Calculated properties

LaMnSiN (P4/nmm) (-2.4% uniaxial strain along [001]) was studied in DFT (PBEsol), where its total magnetic moment per atom equals 0.30 μB per atom.